Computed values

Calculations on TiRuPtAl intermetallic in I-4m2 with TM yield a density of states within about 0.4 eV of the Fermi level of 0.333 states/eV per atom. With WC, we obtain for C3Si11 in R3m a density of states within about 0.4 eV of the Fermi level of 0.143 states/eV per atom. Calculations on SnSb3 (tin antimonide) in Pmm2 with WC yield a density of states within about 0.4 eV of the Fermi level of 0.453 states/eV per atom. Calculations on Sc2Pt2Zn in C2/m with PBEsol yield a density of states within about 0.4 eV of the Fermi level of 0.626 states/eV per atom and a highest zone-centre vibration of the computed cell of 272.2 cm⁻¹. With PBEsol, we obtain for CoInO4 (cobalt indium oxide) in P21/c (lattice parameters set to IrInO4 values) a density of states within about 0.4 eV of the Fermi level of 0.537 states/eV per atom, a spin polarisation near the Fermi level of -71.13 % and a largest spin moment on one atom of 1.048 μB. Calculations on Ta3Ag2Au intermetallic in C2/m with WC yield a density of states within about 0.4 eV of the Fermi level of 0.838 states/eV per atom. With r²SCAN, we obtain for Nb5VC6 (niobium vanadium carbide) in P-3m1 a density of states within about 0.4 eV of the Fermi level of 0.392 states/eV per atom. With PBEsol, we obtain for TaPt6Si4 in P-6m2 a density of states within about 0.4 eV of the Fermi level of 0.458 states/eV per atom, a shear modulus (Hill average) of 43.83 GPa, a Young's modulus (Hill average) of 123.4 GPa, an elastic constant C11 of 273.7 GPa, an elastic constant C12 of 206.5 GPa and an elastic constant C13 of 190.2 GPa. With LDA, we obtain for ordered In2Si0.5Ge0.5STe2 in Amm2 (P = 1.5 GPa) a density of states within about 0.4 eV of the Fermi level of 0.391 states/eV per atom. Calculations on Ni9InSb2 in P-3m1 with PBEsol+SOC yield a density of states within about 0.4 eV of the Fermi level of 0.678 states/eV per atom. Calculations on RuCoNiAl3 intermetallic in P4mm with SOGGA11 yield a density of states within about 0.4 eV of the Fermi level of 0.452 states/eV per atom. Calculations on Sc8Zr2MgZn in I4/mmm with PBEsol yield a density of states within about 0.4 eV of the Fermi level of 1.373 states/eV per atom, a shear modulus (Hill average) of 31.40 GPa, a Young's modulus (Hill average) of 80.89 GPa, an elastic constant C11 of 90.51 GPa, an elastic constant C12 of 42.29 GPa and an elastic constant C13 of 56.93 GPa. Calculations on Re4S3Se5 in P3m1 (on the lattice of W4S3Se5) with PBEsol+SOC yield a density of states within about 0.4 eV of the Fermi level of 0.846 states/eV per atom and a largest spin moment on one atom of 0.037 μB. Calculations on Ca2Ag intermetallic in I4/mcm with LDA yield a density of states within about 0.4 eV of the Fermi level of 0.793 states/eV per atom. Calculations on AlAu2Cu9 intermetallic in P-3m1 with optB88-vdW yield a density of states within about 0.4 eV of the Fermi level of 0.304 states/eV per atom. With LDA, we obtain for Ti7MnGe4 (titanium manganese germanide) in C2/m ((001)-plane biaxial strain: +1.6%, cell clamped out of plane) a density of states within about 0.4 eV of the Fermi level of 0.760 states/eV per atom.